DFT results

Q: What does r²SCAN give for the (101) facet of orthorhombic AlNi<sub>2</sub>ScY [Imm2] (outermost layer Al, subsurface Sc and, on the other side, outermost layer Y, subsurface 2 Ni)?
A: The average surface formation energy is 1.72 J m⁻² and the mean tensile surface stress τ (in-plane average) is 1.7 N/m.

Q: What does r²SCAN+rVV10 give for the (01-120) facet of rhombohedral Ga<sub>4</sub>HgSb<sub>4</sub>Te [R3m] (outermost layer Ga4HgSb4Te, subsurface Ga4HgSb4Te)?
A: The average surface formation energy is 0.59 J m⁻² and the mean tensile surface stress τ (in-plane average) is 0.3 N/m.

Q: What does r²SCAN give for the (010) facet of triclinic CLiNaO<sub>3</sub> [P1] (outermost layer Na, subsurface O and, on the other side, outermost layer Li, subsurface 2 Li)?
A: The average surface formation energy is 0.64 J m⁻², the energy of occupied surface states above the valence band maximum is 0.57 eV and the mean tensile surface stress τ (in-plane average) is 0.7 N/m.

Task: estimate the r²SCAN result for the (111) facet of Heusler Au<sub>2</sub>InU (outermost layer In, subsurface Au and, on the other side, outermost layer Au, subsurface U).
Answer: average surface formation energy 1.16 J m⁻² and mean tensile surface stress τ (in-plane average) 1.0 N/m